{"compound": "monoclinic As2Se3", "space_group": "P21/c", "system": "interstitial Cr", "method": "r²SCAN+rVV10", "remark": "this charge state isn't settled", "distance from the Cr atom to its nearest neighbour, Se (charge +1) [Å]": 2.62}